| Compound | Symmetry | System | experiment | Method | Remark | Result |
|---|---|---|---|---|---|---|
| NbO₄Y | Cmmm, No. 65 | at 2.5 GPa | - | LDA | - | effective mass of electrons 0.86 mₑ |
| NbS₄W | - | atomically thin sheet | - | LDA | - | work function Φ 6.1 eV |
| Ni₃Sb₂Sn₂ | C2/m, No. 12 | -3% uniaxial strain along [001] | - | r²SCAN | - | electronic DOS in a window of about ±0.2 eV centered on the Fermi energy 0.394 states/eV per atom; E_strained − E_unstrained 6.158 meV atom⁻¹; uniaxial stress (tension positive) -3.768 GPa |
| InAlAsSb | R3m | - | - | PET-OMAD-S (machine-learned potential) | - | mean atomic volume 29 Å3/atom |
| CSiTaZr | R3m, No. 160 | - | - | SevenNet-l3i5 (machine-learned potential) | - | isotropic shear modulus μ (Hill approximation) 80.62 GPa; E_VRH 209.4 GPa; C11 273.8 GPa; C12 100.8 GPa; C13 134.7 GPa; C33 275.0 GPa |
| FeMoPSb | Pm, No. 6 | - | - | GGA-PBE | - | mean atomic volume 16 Å3/atom |
| Sn2ZnTe3 | P-3m1 | - | - | vdW-DF-cx | doubtful | electronic DOS in a window of about ±0.2 eV centered on the Fermi energy 0.163 states/eV per atom |
| zinc-blende GaP | F-43m, No. 216 | - | smallest direct gap 2.9 eV (0 K) | HSEsol | - | calculated smallest direct gap 2.791 eV |
| Cl₆LuY | C2, No. 5 | -0.5% uniaxial strain along [100] | - | PBE+D3(BJ) | - | E_strained − E_unstrained 0.048 meV atom⁻¹; uniaxial stress (tension positive) -0.105 GPa |
| grattarolaite (Fe₃O₇P) | - | -2.4% biaxial strain in the (0001) plane | - | PET-OMat-S (machine-learned potential) | not the ground state | E_strained − E_unstrained 7.330 meV atom⁻¹; average of the two in-plane principal stresses (tension taken as positive) -4.006 GPa |
| CdMgSSe | P3m1, No. 156 | -0.75% biaxial strain in the (0001) plane | - | revTPSS | - | mean atomic volume 26 Å3/atom |
| OZn | - | atomically thin sheet | - | HSE03 | - | calculated electronic band gap 2.0 eV |